Calculated properties

orthorhombic YCoGe2 (yttrium cobalt germanide) (space group Cmcm), (100) face, 6.1-Å-thick slab; GGA-PBEsol; density of states within about 0.2 eV of the Fermi energy: 0.802 states/eV per atom
trigonal GaSbSe2Te (space group P3m1); r2SCAN-L; calculated bandgap: 0.00 eV
GaAl5N4P2 (space group Cm), Si substituting for P (site 2 of 2), 1 in 8; GGA-PBEsol; calculated gap between the highest occupied and lowest unoccupied levels: 0.000 eV
CsClF2 (space group C2/m), (100) surface, 12.5 Å film; GGA-PBEsol; calculated bandgap: 3.69 eV